reaction Si3H8* + Cl* → SiH3SiH2SiH2* + HCl* on Ru/Si-terminated CsCl-type RuSi(110) precovered with 7.2 Cl per nm², 0.97 nm² cell | harmonic transition-state theory on optB88-vdW//rev-vdW-DF2 (remark: the same calculation in rev-vdW-DF2 missed its lab check on clean surfaces' barriers; the surface itself rearranges; the layer rearranges into a higher form than its reference, and a lower one may exist; it may split as it lands; the barrier may be too high, as the path starts above the reactants' lowest state; the barrier may be too low, as DFT didn't follow the whole path) | log10(kf/s⁻¹) at 200 °C, per site at unit coverages -11.7 | log10(kf/s⁻¹) at 300 °C, per site at unit coverages -7.2 | log10(kf/s⁻¹) at 400 °C, per site at unit coverages -4.1
amorphous InGaZnO_x (In/Ga/Zn molar ratio 2/1/2), O atom (bonded to 1 In and 3 Zn; 2.84 Å from the defect) at an O vacancy (charge 0; the missing O was bonded to 1 In and 3 Zn; nearest metals Zn at 1.5 Å, In at 1.9 Å, Zn at 2.3 Å, Zn at 2.5 Å and Zn at 3.7 Å) | HSE06 on r2SCAN geometries (remark: such values missed their lab check; a learned potential made the glass) | oxygen-17 quadrupolar coupling C_Q 4.98 MHz
the reaction AlH3Cl* → AlH3* + Cl* on Al-terminated NiAl(100) | r2SCAN+rVV10//rev-vdW-DF2 (remark: the same calculation in rev-vdW-DF2 missed its lab check) | Ea from the adsorbed reactant 0.38 eV
m-HfO2, carbon-tin pair (C(O)–Sn(Hf)), charge +1, spin 1/2, on the O site with 3 Hf at a mean 2.08 Å, about C1 symmetry, nucleus: O with 3 Hf at 2.10 to 2.16 Å, 2.72 Å from the atom with the most spin | r2SCAN on HSE06 geometries (remark: this charge is never the stable one) | eQV_zz/h at the ¹⁷O nucleus 1.14 MHz | ∫(ρ↑ − ρ↓) dV over the atom's Voronoi cell 0.037 electrons
amorphous In-Ga-Zn oxide (In:Ga:Zn = 10:1:1), O atom (bonded to 3 In; 3.52 Å from the defect) at an O vacancy with one H 3.1 Å away (charge -1; as H on metal; the missing O was bonded to 4 In; the metals nearest to the vacant site are In at 1.7 Å, In at 1.9 Å, In at 2.2 Å, In at 3.1 Å and In at 3.7 Å) | LAK on r2SCAN geometries (remark: such values missed their lab check; a learned potential made the glass; it may ionize in a larger cell; metals trap two of the electrons, and in HSE06 such forms are almost never as stable as charge +1) | oxygen-17 quadrupolar coupling C_Q 4.10 MHz
hexagonal Al1 N1 (P6_3mc), decohesion between adjacent (11-22) planes, wurtzite structure, a corrugated cut whose sides interlock by 0.31 Å, with Al outermost on one side and N on the other | r²SCAN (remark: this cut was chosen for its relaxed work, and a flat one may break fewer bonds) | cohesive stress at a rigid separation of 1.05 Å 50.6 GPa | cohesive stress at a rigid separation of 1.4 Å 36.8 GPa | cohesive stress at a rigid separation of 1.9 Å 19.3 GPa | cohesive stress at a rigid separation of 2.6 Å 3.77 GPa | cohesive stress at a rigid separation of 3.6 Å 0.93 GPa
Pd at an W site in a-W64B20N16, mean over sites | PBEsol on r2SCAN geometries (remark: not checked against measurements; a learned potential made the glass) | substitution energy relative to bulk Pd and bulk W 0.44 eV
surface reaction cyclo[C(CHCH3)CHCHCHCH](ads) → cyclo[C(CHCH2)CHCHCHCH](ads) + H(ads) on Rh(100) | r2SCAN+rVV10//rev-vdW-DF2 (remark: the same calculation in rev-vdW-DF2 missed its lab check) | Ea from the adsorbed reactant 0.36 eV | transition-state energy referenced to the vapour-phase reactant -4.21 eV